{"formula": "Pb4Zr3TiO12", "sg": "P1", "case": "Pb on Zr's site, site 1a at 0.64 0.69 0.88", "xc": "r2SCAN with HSE06 band edges", "transition level above valence band (0/-2) [eV]": 2.14, "transition level below conduction band (0/-2) [eV]": 1.83}
{"formula": "orthorhombic Zr3N4", "case": "Pr substituting for Zr (PrZr), site 4c at 0.23 0.25 0.85", "xc": "r2SCAN with HSE06 band edges", "remark": "4f levels left out", "transition level above valence band (0/-1) [eV]": 0.00, "transition level below conduction band (0/-1) [eV]": 1.98}